Calculated properties

r²SCAN run on Y2CH2 in P-3m1, r2SCAN structure finished: ρ₀λ product along a (constant mean free path approximation) = 162 ×10⁻¹⁶ Ω m², resistivity–mean free path product for transport along c, constant-λ approximation = 113 ×10⁻¹⁶ Ω m², ratio λ/⟨σ⟩ of mean free path to direction-averaged conductivity (constant λ) = 141 ×10⁻¹⁶ Ω m²
r²SCAN run on amorphous InGaZnO4 cooled from the melt at 270 K/ps, O atom (bonded to 1 In and 2 Ga; 3.02 Å from the defect) at interstitial H (charge -1; as H on metal; nearest metals Ga at 1.6 Å, Zn at 2.5 Å, Zn at 2.8 Å, Ga at 3.1 Å and Ga at 3.2 Å) (remark: such values missed their lab check; a learned potential made the glass; usually not the lowest form at this charge) finished: oxygen-17 quadrupolar coupling C_Q = 4.80 MHz, electric field gradient asymmetry parameter = 0.37
r2SCAN ΔSCF on r2SCAN+rVV10 geometries run on bare RuAl(110) surface, Cl atom (bonded to Si, and to Ru of the surface) of intact adsorbed SiH3Cl, coverage 1.00 per nm² (remark: not checked against measurements; at best metastable, as a reacted form is lower) finished: ΔBE(Cl 2p3/2) vs. Cl bonded to Si in SiH3Cl(g) (adsorbate-free surface work function Φ added) = -1.25 eV, initial-state Cl 2p3/2 chemical shift referenced to Si-bonded Cl in the free SiH3Cl molecule, after adding the surface's pre-adsorption work function = 1.37 eV, final-state contribution to the Cl 2p3/2 core-level shift relative to Cl bonded to Si in gas-phase SiH3Cl, with the work function of the adsorbate-free surface added = -2.62 eV
RPBE//rev-vdW-DF2 run on reaction 5/8 Mo3Si(s) + SiH2Cl2(g) → 3/8 Mo5Si3(s) + 1/2 SiCl4(g) + H2(g) (remark: not checked against measurements) finished: ZPE-uncorrected reaction energy (electronic energies only) = -0.33 eV, Gibbs free energy change at 200 °C for gaseous reactants and products each at 1 bar = -0.52 eV, Gibbs free energy change at 300 °C for gaseous reactants and products each at 1 bar = -0.55 eV, Gibbs free energy change at 400 °C for gaseous reactants and products each at 1 bar = -0.58 eV
r2SCAN+rVV10 with HSE06 band edges run on greenockite (CdS), W in an interstitial position, with the pure elements as reservoirs (remark: a lower state may be missing; an unsure finite-size correction; not checked against measurements) finished: formation energy with the Fermi level at midgap = 3.88 eV, favoured charge state with the Fermi energy at the middle of the band gap = 3 e
r2SCAN+rVV10 run on amorphous Ta2O5, reaction Ta-O + NH3 → Ta-NH2 + H-O of one molecule with one Ta-O bond, at one 2.13 Å bond picked as typical, with the attacked Ta bonded to 6 O, and the leaving O to 3 Ta at angles of 98° and 147° to the bond, with the molecule beside it, before it reacts (remark: a learned potential made the glass) finished: separation between the Ta under attack and the departing O = 2.13 Å, Ta(attacked)–N(molecule) distance = 2.12 Å, r(N_mol···H_transferred) = 1.03 Å, O(leaving)–H(transferred) distance = 3.15 Å
r²SCAN run on In-Ga-Zn oxide (amorphous, 2:2:1 metal atomic ratio), In atom (bonded to 6 O; 3.86 Å from the defect) at interstitial H (charge -1; as H on metal; nearest metals In at 1.9 Å, In at 2.0 Å, Zn at 2.5 Å, Ga at 2.7 Å and Zn at 3.1 Å) (remark: such values missed their lab check, which had only other elements; a learned potential made the glass; usually not the lowest form at this charge; includes a lasting rearrangement of the glass) finished: ¹¹⁵In NQCC (C_Q) = -171 MHz, electric field gradient asymmetry parameter = 0.51
r2SCAN+rVV10 run on SiO2(101) surface (α-cristobalite) bearing 4.9 OH/nm² as single silanols, reaction O-MoCl4* + iPrOH → O-MoCl3(OiPr)* + HCl (co-reactant's ligand exchange; following O-H* + MoCl5 → O-MoCl4* + HCl; the grafted Mo is bonded to one O of the surface), 1.63 nm² cell (remark: this method missed its lab check on barriers) finished: activation barrier relative to the adsorbed state = 0.82 eV, transition-state energy relative to the separated reactants = -0.44 eV, ΔE‡_rev (adsorbed products) = 0.01 eV, energetic span δE, max(E_j − E_i) with state j after state i, desorption included = 1.30 eV
ωB97M-V/C-PCM//B3LYP-D4 run on In-P bond oxidation in an aqueous medium with H2O2 as the oxidizing agent (InP represented by an In(OH)2(H2O)-PH2 cluster), 3 further explicit waters, etchant at 1 mol/L, multistep oxidation (remark: this method missed its lab check; the change with temperature is unreliable; probably too high, as this functional overestimates saddles with a long O-O bond; the metal has fewer neighbors than in many solids, so may react far more easily than its film; the metal may hold too few waters; ωB97M-V's barriers on metals are below measured ones) finished: log10 of the Eyring rate constant per bond (s⁻¹) at 80 °C and 1 M etchant = -6.8
LAK run on interstitial hydrogen in a monoclinic HfO2(010) stack between TiN(001) electrodes, enriched by 7.5 O per nm², 6.6 Å from the electrode's outer plane at interface 1, in the monoclinic HfO2, 9.4×10¹³ per cm² (remark: one site in one model) finished: stable charge state for E_F at the electrode Fermi level = 1 e, Bader charge transfer from defect to electrode, in electrons gained by the electrode = 0.37, net Bader charge of the H atom = 0.58 e
r²SCAN run on amorphous Ga2O3, Ga atom (neighbours O at 1.84, 1.88, 1.92 and 1.99 Å; nearest metal Ga at 2.72 Å; 1.82 Å from the defect) at an O vacancy holding one H (charge 0; as H on metal; the missing O was bonded to 3 Ga; nearest metals Ga at 1.8 Å, Ga at 1.8 Å, Ga at 2.5 Å, Ga at 3.1 Å and Ga at 3.4 Å) (remark: a learned potential made the glass; this form is never the stable one in HSE06) finished: l = 0 component of the spin population in the atom's PAW augmentation sphere = 0.019 electrons, p component of the local spin magnetization in the PAW sphere = 0.026 electrons, local d spin magnetization in the PAW sphere = 0.011 electrons
rev-vdW-DF2 run on SiI2OH* dissociation to SiIOH* + I* over the Ru/Si-terminated CsCl-type RuSi(110) slab (remark: this method missed its lab check) finished: reaction barrier measured from the adsorbed reactant = 0.16 eV
HSE06 on r2SCAN+rVV10 geometries run on GaN, layered hexagonal, buckling suppressed by constraint, Zr dopant on 12.5% and compensating V_cation on 4.17% of cation sites, stress-free, one quasi-random Ga40Zr6N48 cell (remark: not checked against measurements) finished: E − E_wz = 309.3 meV per formula unit
ωB97M-V//r2SCAN+rVV10 run on fluorinated (-111) surface of monoclinic HfO2 with 18.3 F atoms per nm², reaction Hf* + 4 F* + 3 CH3OH(g) → Hf vacancy + HfF(OCH3)3(g) + 3 HF(g) at a top Hf atom (originally bonded to already come out onto the surface, 6.3 Å from its site, and has 6 F), in a rebuilt form of the surface, 1.31 nm² cell (remark: r2SCAN+rVV10 missed its lab check on which materials etch; the surface has many rebuilt forms, and lower ones may exist; the surface is metastable, as it has a lower form) finished: net reaction energy per atom removed = 4.18 eV
PBE0-D3(BJ) run on gaseous AlEt3 finished: magnitude of the dipole moment = 0.02 D, highest occupied molecular orbital (HOMO) energy = -6.91 eV, calculated E_gap (HOMO-LUMO) = 6.44 eV, zero-point energy (ZPE) = 506.6 kJ/mol, S°(298 K) = 437 J/(mol K), strongest infrared absorption peak, harmonic wavenumber = 652 cm⁻¹
RPBE//rev-vdW-DF2 run on the reaction H2O* + O* → 2 OH* on Ni/Si-terminated NiSi(010) (axes b < a < c) finished: activation energy E_a (reference: reactants adsorbed separately) = 0.15 eV